First-principles data

| Compound | Space group | System | Method | Remark | Maximum zone-center phonon frequency (no LO-TO splitting) [cm^-1] |
|---|---|---|---|---|---|
| CdHg$_3$Te$_4$ | I-42m | shear strain of +4.5% between the [001] and [110] directions | r2SCAN | without LO-TO splitting | 146 |